| Crystal | Symmetry | System | Functional | Work function Φ [eV] |
|---|---|---|---|---|
| tetragonal Ti4Ni4Si7 | I4/mmm | (301) surface plane, no spin | r²SCAN | 4.7 |
| orthorhombic Ti3SnN | Cmcm | (130) surface plane | r²SCAN | 4.0 |
| La4Zn2O | I4/mmm | (116) surface | r²SCAN | 2.5 |
| tetragonal ErUPt6 | P4/mmm | (112) surface plane | r²SCAN+rVV10 | 4.6 |
| full-Heusler Co2MnSi | - | (110) surface plane | r²SCAN | 4.7 |
| trigonal Co2Ga3 | P-3m1 | (02-21) surface plane, no spin | LDA | 4.7 |
| tetragonal MnPt (platinum manganese) | P4/mmm | (112) surface plane | r²SCAN | 4.4 |
| tetragonal Zr2MoSi2 | P4/mbm | (111) surface plane | r²SCAN | 4.2 |
| orthorhombic HfTi2N | Cmmm | (041) surface plane | r²SCAN | 2.8 |
| B2 RuGa | Pm-3m | (210) surface plane | r²SCAN | 4.4 |
| hexagonal BaPd3Au2 | P6/mmm | (10-10) surface plane | r²SCAN | 2.7 |
| CsCl-type ThBi | - | (221) surface plane | r²SCAN | 3.5 |
| KBaGa | Cmcm | (010) surface | r²SCAN | 2.2 |
| rhombohedral MgAg3In3 | R-3 | (01-12) surface plane | r²SCAN | 3.9 |
| orthorhombic NdNiSi2 | Cmcm | (111) surface plane, no spin | r²SCAN | 4.0 |
| hexagonal PbTa3S6 | P6_3/mcm | (0001) surface plane | r²SCAN | 3.7 |
| tetragonal Ru4Rh5 | I4/mmm | (301) surface plane | r²SCAN | 5.1 |
| rhombohedral Ba3LaO4 | R-3m | (01-12) surface plane | r²SCAN+rVV10 | 2.4 |
| orthorhombic Ba3Bi5 | Fdd2 | (010) surface plane | r²SCAN+rVV10 | 3.2 |
| orthorhombic MgFeCo | Imma | (110) surface plane | r²SCAN | 3.8 |
| monoclinic BaAu2Cd3 | C2/m | (311) surface plane | r²SCAN | 3.3 |
| monoclinic Fe8Al2Si | C2/m | (112) surface plane | r²SCAN | 4.7 |
| tetragonal RbTl2Sn2 | I4/mmm | (114) surface plane | r²SCAN+rVV10 | 3.6 |
| orthorhombic LaGeH | Pnma | (011) surface plane | r²SCAN | 4.0 |